DFT results

Crystal	Space group	experiment	Method	Incompressibility [GPa]
Ba6RhAg	R-3	-	r²SCAN	12
MgHfRhIn intermetallic	#99	-	r²SCAN	87
Ti3RhPt2 intermetallic	#123	-	r²SCAN	208
hafnium zirconium nickel arsenide HfZr2Ni4As4	#6	-	r²SCAN	146
YNi4Ga2Al intermetallic	#166	-	r²SCAN	129
Hf2Rh3In2 intermetallic	#166	-	r²SCAN	148
calcium palladium silicide Ca2Pd2Si	#71	-	r²SCAN	76
C14H16N2O2S	#2	-	r2SCAN+rVV10	14
AgAsP2Se6	#148	-	r2SCAN+rVV10	26
Ti5MoRu4 intermetallic	#123	-	r²SCAN	218
TmAl3	Pm-3m	-	r²SCAN	87
PtC10N2H8Cl2F2	P-1	-	r2SCAN+rVV10	14
Ba2MnIrO6	Fm-3m	-	r2SCAN+U	132
C12H12BN8O4PbRe	#2	-	r2SCAN+rVV10	16
lithium calcium nitride Li2Ca3N6	#51	-	r²SCAN	73
C12H10ClFN2O2	#2	-	r2SCAN+rVV10	12
Cu2AgZn8 intermetallic	#12	-	r²SCAN	110
C5H8N6O	P-1	-	r2SCAN+rVV10	19
CaPt4Ga2	P42/mnm	-	r²SCAN	163
BaMg2Ag2 intermetallic	#139	-	r²SCAN	38
Zr3Mn2Ag	P4/mmm	-	r²SCAN	89
Zr4NiP	P4/mcc	-	r²SCAN	131
NiPd3Cu4 intermetallic	#123	-	r²SCAN	176
HfZrZnAl	I-4m2	-	r²SCAN	112
barium silver uranium sulfide Ba3AgUS6	#167	-	r2SCAN+rVV10	50
CaBi2Te4	R-3m	-	r2SCAN+rVV10	31
C16H20NiO10	#2	-	r2SCAN+rVV10	25
TiTaNiPd intermetallic	#99	-	r²SCAN	190
lutetium sesquioxide (Lu2O3)	#167	Lu2O3 (Ia-3): bulk modulus 139 GPa (293 K)	r²SCAN	165
MgZr3Ti intermetallic	#12	-	r²SCAN	81
PuSi	Pnma	-	r²SCAN	79
C5H10F2N2	#15	-	r2SCAN+rVV10	12